Simulation summary

learned potential, on a structure that it relaxed and DFT didn't predicts that the (101) facet of ZrWRu2P2 (zirconium tungsten ruthenium phosphide) (P21/m) has a machine-learning force field (MLFF) adsorption energy ΔE_ads of N at a geometry relaxed only with the MLFF of -0.46 eV.
learned potential, on a structure that it relaxed and DFT didn't gives the (10-12) surface of LaCuPb (P63mc) a machine-learning force field (MLFF) adsorption energy ΔE_ads of N at a geometry relaxed only with the MLFF of -1.31 eV.
learned potential, on a structure that it relaxed and DFT didn't gives the (001) facet of LaFeCoP2 (lanthanum iron cobalt phosphide) (I-4m2) a machine-learning force field (MLFF) adsorption energy ΔE_ads of N at a geometry relaxed only with the MLFF of -0.59 eV.